Computed values

Formula & Symmetry & Case & Method & Remark & Result \\
\hline
dimerized Si(100) (2×1) with a monolayer of H, one on each dimer atom & - & O atom (in C4H9O; bonded to C, and to Si of the surface) of reacted butanal (turned into C4H9O (with H from the slab, on Si)), adsorbed at an areal density of 0.85/nm² & r²SCAN on r²SCAN+rVV10 geometries & other products may be lower & ground-state QTAIM charge of O -1.39 e; Bader charge of O with the core hole (hole charge included) -0.81 e; adsorbate Bader electron gain in the core-hole state (overstates charge transfer) 0.21 \\
InGaZnO4 & P2/m & Mg on Zn's site next to W on In's site, Ga and Zn ordered in rows, charge +3, on the In site with 6 O at 2.15 to 2.21 Å & r2SCAN & - & Bader atomic charge at a single O site (distance to defect centre: 3.1 Å) -1.37 e; Bader atomic charge at a single In site (distance to defect centre: 3.2 Å) 1.94 e; Bader atomic charge at a single Zn site (distance to defect centre: 3.7 Å) 1.33 e; Bader atomic charge at a single O site (distance to defect centre: 3.7 Å) -1.25 e; Bader atomic charge at a single O site (distance to defect centre: 3.8 Å) -1.34 e; Bader atomic charge at a single Zn site (distance to defect centre: 4.2 Å) 1.33 e \\